DFT results

When N diffusion along the Σ3(111)[1-10] symmetric tilt GB in fcc Rh is calculated with RPBE (remark: the same calculation in r2SCAN missed its lab check), the N interstitial migration barrier along [1-10] is 0.99 eV and the N interstitial migration barrier along [11-2] is 0.99 eV.